Formula  Space group  System  Method  Remark  Result
wurtzite AlN  P63mc  vacancy of Al next to a vacancy of N  HSE06 hybrid DFT  another spin is within 0.1 eV  total magnetisation (charge state +3) 1 μB; total magnetisation (charge state +2) 0 μB
CaO6Sc2Ti  R3  V(O) defect, site 9b at 0.08 0.71 0.28  r2SCAN with HSE06 band edges  further charges may be stable  zero-phonon line (ZPL) for hole capture at q = +1 3.49 eV; Franck–Condon shift for hole capture at charge +1 1.01 eV; mean phonon energy ħω for hole capture at q = +1 61 meV; Huang–Rhys factor (lower bound) for hole capture in the +1 charge state 16.5; classical energy barrier for hole capture by multiphonon emission at charge +1 1.53 eV; peak emission energy E_em for hole capture at charge +1 (if radiative) 2.48 eV
In2O6Te(10-10) surface  P321  outermost layer 2 O, subsurface O, from the bulk band edges  r2SCAN meta-GGA  -  electron affinity (EA) 6.4 eV
α-quartz GeO2  P3_121  V(O) defect  HSE06 hybrid DFT  -  total magnetisation (charge state +2) 0 μB; total magnetisation (charge state 0) 0 μB
HfO2  Pca2_1  Ta(Hf) defect  HSE06 hybrid DFT  -  metastable trap level E_t − E_v (-/2-) 5.41 eV; metastable trap depth E_c − E_t (-/2-) 0.68 eV
rock-salt MgS  Fm-3m  N(S) defect  r2SCAN with HSE06 band edges  -  unpaired electron number in the q = +2 state 1; unpaired electron number in the q = +1 state 0.00; unpaired electron number in the q = 0 state 1; unpaired electron number in the q = -1 state 0.00
GaSb  -  diffusion of interstitial silver, singly positive  HSE06 hybrid DFT  -  E_mig for 3D diffusion 0.28 eV
AlFe2Mo(111) surface  Fm-3m  outermost layer Fe, subsurface Mo  r2SCAN meta-GGA  -  work function Φ 4.2 eV
cubic O3Y2  -  F(O)–Zr(Y) pair  HSE06 hybrid DFT  -  binding energy of the complex (energy cost of separating the pair) for F(O)^{+} + Zr(Y)^{+} -> (F(O)-Zr(Y))^{2+} -0.40 eV; binding energy of the complex (energy cost of separating the pair) for F(O)^{0} + Zr(Y)^{+} -> (F(O)-Zr(Y))^{+} 0.15 eV; binding energy of the complex (energy cost of separating the pair) for F(O)^{-} + Zr(Y)^{+} -> (F(O)-Zr(Y))^{0} 0.52 eV; binding energy of the complex (energy cost of separating the pair) for F(O)^{-} + Zr(Y)^{0} -> (F(O)-Zr(Y))^{-} 0.37 eV; binding energy of the complex (energy cost of separating the pair) for F(O)^{-} + Zr(Y)^{-} -> (F(O)-Zr(Y))^{2-} 0.15 eV
CrK3MnO8  R3m  P(Cr) defect, in equilibrium with the phases into which the crystal would decompose  r2SCAN with HSE06 band edges  further charges may be stable  energy of formation for net charge 0 with the electron chemical potential at the VBM 0.69 eV
KI4  P1  -  r2SCAN+rVV10  -  exfoliation energy per unit area 10.2 meV Å⁻²; layer exfoliation energy (ΔE_exf) 56 meV per atom; Fermi-level DOS of the isolated layer 0.15 per eV per atom; ΔV_vac across the monolayer 0.22 eV; out-of-plane distance between a layer's outermost nuclei 4.76 Å
BiNiO3(121) surface  P2_1/m  outermost layer 3 O, subsurface O, from the bulk band edges  r2SCAN+U  -  electron affinity (EA) 5.5 eV